Calculated properties

trigonal Mg$_{3}$CdCu$_{6}$Ga$_{2}$ (space group P3m1, trigonal) by HSE06 (remark: doubtful: it includes the strain energy of another functional's geometry) → mixing energy relative to Mg$_{2}$Cu$_{3}$Ga and Cd$_{2}$Cu$_{3}$Ga in the P63/mmc structure -7.709 meV/atom